Simulation summary

Task: estimate the perturbation theory (r2SCAN) result for K5AgI4 (space group I4/mmm, No. 139).
Answer: ion-clamped dielectric constant passed to AMSET 3.2

Task: estimate the perturbation theory (r2SCAN) result for InTe (space group P6_3/mmc, No. 194) (temperature: 300, bands: hse06, carriers: electrons, doping: 19).
Answer: ion-clamped dielectric constant passed to AMSET 8.3

Q: What does perturbation theory (r2SCAN) give for CuMgInTe3 (space group Cm, No. 8)?
A: The ion-clamped dielectric constant passed to AMSET is 8.5.

Task: estimate the perturbation theory (r2SCAN) result for BaTa8O14 (space group Pbam, No. 55).
Answer: ion-clamped dielectric constant passed to AMSET 8.7

Task: estimate the perturbation theory (r2SCAN) result for Sc2SeS2 (space group Immm).
Answer: ion-clamped dielectric constant passed to AMSET 7.6

Task: estimate the perturbation theory (r2SCAN) result for wurtz-stannite Ag2CdSiS4.
Answer: ion-clamped dielectric constant passed to AMSET 5.8

Q: What does perturbation theory (r2SCAN) give for InGa2N3 (space group Cmc2_1, No. 36)?
A: The ion-clamped dielectric constant passed to AMSET is 6.1.

Task: estimate the perturbation theory (r2SCAN) result for MgZnSi2As4 (space group I-4, No. 82) (temperature: 600, bands: hse06, carriers: holes, doping: 19).
Answer: ion-clamped dielectric constant passed to AMSET 9.9

Task: estimate the perturbation theory (r2SCAN) result for CdAlBiTe (space group R3m, No. 160).
Answer: ion-clamped dielectric constant passed to AMSET 11.5

Task: estimate the perturbation theory (r2SCAN) result for Al2CO (space group R-3m, No. 166).
Answer: ion-clamped dielectric constant passed to AMSET 5.4

Q: What does perturbation theory (r2SCAN) give for La2GaN3 (space group C2/c)?
A: The ion-clamped dielectric constant passed to AMSET is 7.7.

Q: What does perturbation theory (r2SCAN) give for Mg4CdSe5 (space group P3m1)?
A: The ion-clamped dielectric constant passed to AMSET is 4.6.